C2 Sc2 Zn1 [I4/mmm, #139] by HSE06 hybrid DFT => density ρ 4.29 g/cm³, signed distance to the hull of all other phases (positive above) 141 meV atom⁻¹
ZrTe3 [P21/m] by r²SCAN+rVV10 => density ρ 6.67 g/cm³, signed distance to the hull of all other phases (positive above) -16 meV atom⁻¹, cohesive energy 4.20 eV atom⁻¹, N(E_F) 0.30 per eV per atom; vs measured: density 6970 kg/m³
Al1 B4 Nb1 [P6/mmm, #191] by GGA-PBEsol => density ρ 5.14 g/cm³, signed distance to the hull of all other phases (positive above) 10 meV atom⁻¹, N(E_F) 0.13 per eV per atom
NdAc3Be4O10 [P1] by r2SCAN meta-GGA => density ρ 7.88 g/cm³, signed distance to the hull of all other phases (positive above) 11 meV atom⁻¹
BaLaGa3O7 [Cmm2] by r2SCAN meta-GGA => density ρ 5.49 g/cm³, signed distance to the hull of all other phases (positive above) -7 meV atom⁻¹, cohesive energy 5.54 eV atom⁻¹
Ba2 Bi5 K3 O15 [R-3m, #166] by r²SCAN+rVV10 => density ρ 7.32 g/cm³, signed distance to the hull of all other phases (positive above) -5 meV atom⁻¹, cohesive energy 4.16 eV atom⁻¹, N(E_F) 0.06 per eV per atom
K2 O8 P2 Te1 [P4bm, #100] by r2SCAN meta-GGA => density ρ 3.19 g/cm³, signed distance to the hull of all other phases (positive above) 50 meV atom⁻¹, cohesive energy 4.67 eV atom⁻¹
Li2 Mg1 S2 Se2 Si4 [P-3m1, #164] by r²SCAN+rVV10 => density ρ 2.80 g/cm³, signed distance to the hull of all other phases (positive above) 84 meV atom⁻¹, cohesive energy 4.08 eV atom⁻¹
TaRe3C2 [P-6m2] by r2SCAN meta-GGA => density ρ 17.57 g/cm³, signed distance to the hull of all other phases (positive above) 152 meV atom⁻¹, cohesive energy 7.78 eV atom⁻¹, N(E_F) 0.43 per eV per atom
Hg1 Pt3 S4 [P21/c, #14] by r²SCAN+rVV10 => density ρ 9.67 g/cm³, signed distance to the hull of all other phases (positive above) 29 meV atom⁻¹, cohesive energy 4.36 eV atom⁻¹
Tl2Ni3IrTe6 [P-3m1] by r²SCAN+rVV10 => density ρ 8.94 g/cm³, signed distance to the hull of all other phases (positive above) 25 meV atom⁻¹, cohesive energy 3.76 eV atom⁻¹, N(E_F) 0.249 per eV per atom
Ca2Zr7O16 [R-3] by r2SCAN meta-GGA => density ρ 5.21 g/cm³, signed distance to the hull of all other phases (positive above) -4 meV atom⁻¹, cohesive energy 7.26 eV atom⁻¹
K2Te2 (potassium ditelluride) [Pbam, #55] by r²SCAN+rVV10 => density ρ 3.99 g/cm³, signed distance to the hull of all other phases (positive above) -14 meV atom⁻¹, cohesive energy 2.73 eV atom⁻¹
KTaO3 (potassium tantalate) [Pm-3m, #221] by r2SCAN meta-GGA => density ρ 7.00 g/cm³, signed distance to the hull of all other phases (positive above) -86 meV atom⁻¹, cohesive energy 6.39 eV atom⁻¹; vs measured: density 7.013 g/cm³ (perovskite type, X-ray cell volume)
Ti2NbWC4 [P2/m] by r2SCAN meta-GGA => density ρ 8.37 g/cm³, signed distance to the hull of all other phases (positive above) 56 meV atom⁻¹, cohesive energy 7.45 eV atom⁻¹, N(E_F) 0.35 per eV per atom
Al1 F6 Ga1 [R32, #155] by r2SCAN meta-GGA => density ρ 3.94 g/cm³, signed distance to the hull of all other phases (positive above) 4 meV atom⁻¹, cohesive energy 4.85 eV atom⁻¹
wurtzite MgSe [P63mc] by r²SCAN+rVV10 => density ρ 3.29 g/cm³, signed distance to the hull of all other phases (positive above) 19 meV atom⁻¹, cohesive energy 3.71 eV atom⁻¹; vs measured: MgSe (phase not stated): density 4.268 g/cm³, cohesive energy 662 kJ/mol (heats of formation)
NbVO5 [P4/n] by r²SCAN+U => density ρ 4.03 g/cm³, signed distance to the hull of all other phases (positive above) 7 meV atom⁻¹
O6 Ti1 V2 [Pnnm, #58] by r²SCAN+U => density ρ 4.51 g/cm³, signed distance to the hull of all other phases (positive above) 12 meV atom⁻¹
Ag7 Al4 Co2 Ge2 Ni3 [P4/mmm, #123] by r2SCAN meta-GGA => density ρ 8.40 g/cm³, signed distance to the hull of all other phases (positive above) 65 meV atom⁻¹, cohesive energy 3.88 eV atom⁻¹, N(E_F) 0.32 per eV per atom
Al6 Li1 Si1 [R-3m, #166] by r²SCAN+rVV10 => density ρ 1.89 g/cm³, signed distance to the hull of all other phases (positive above) 207 meV atom⁻¹, cohesive energy 3.50 eV atom⁻¹, N(E_F) 0.03 per eV per atom
Na2 Nd3 Se3 Te2 [R3m, #160] by r2SCAN meta-GGA => density ρ 5.47 g/cm³, signed distance to the hull of all other phases (positive above) 31 meV atom⁻¹, N(E_F) 0.16 per eV per atom
YAu2Si2 [I4/mmm] by r2SCAN meta-GGA => density ρ 9.75 g/cm³, signed distance to the hull of all other phases (positive above) 7 meV atom⁻¹, cohesive energy 4.64 eV atom⁻¹, N(E_F) 0.23 per eV per atom
Li5Pd2As [P4/mmm] by r2SCAN meta-GGA => density ρ 4.88 g/cm³, signed distance to the hull of all other phases (positive above) 109 meV atom⁻¹, cohesive energy 2.88 eV atom⁻¹, N(E_F) 0.16 per eV per atom
CdSiP2 [I-42d] by r2SCAN meta-GGA => density ρ 3.96 g/cm³, signed distance to the hull of all other phases (positive above) -114 meV atom⁻¹, cohesive energy 3.42 eV atom⁻¹; vs measured: density 4 g/cm³ (chalcopyrite)
Be4 Co1 Cu1 O6 [P-3m1, #164] by r²SCAN+U => density ρ 4.51 g/cm³, signed distance to the hull of all other phases (positive above) 18 meV atom⁻¹
K1 Sb1 Sn1 [P63mc, #186] by r²SCAN+rVV10 => density ρ 4.31 g/cm³, signed distance to the hull of all other phases (positive above) -38 meV atom⁻¹, cohesive energy 2.82 eV atom⁻¹
KCuO2 (potassium cuprate(III)) [I41/amd, #141] by r²SCAN+U => density ρ 2.88 g/cm³, signed distance to the hull of all other phases (positive above) 64 meV atom⁻¹
zinc-blende beryllium selenide by r2SCAN meta-GGA => density ρ 4.25 g/cm³, signed distance to the hull of all other phases (positive above) -939 meV atom⁻¹, cohesive energy 4.10 eV atom⁻¹; vs measured: density 4.315 g/cm³ (sphalerite), cohesive energy 725 kJ/mol (heats of formation)
Ba1 Cd1 Ga1 Na1 S4 [I-4, #82] by r2SCAN meta-GGA => density ρ 3.96 g/cm³, signed distance to the hull of all other phases (positive above) 14 meV atom⁻¹, cohesive energy 3.73 eV atom⁻¹
Re1 Tc1 W2 [P42/mmc, #131] by r2SCAN meta-GGA => density ρ 17.60 g/cm³, cohesive energy 7.36 eV atom⁻¹, N(E_F) 0.856 per eV per atom
YMo2SbO9 [C2/c] by r2SCAN meta-GGA => density ρ 4.48 g/cm³, signed distance to the hull of all other phases (positive above) -6 meV atom⁻¹, cohesive energy 5.73 eV atom⁻¹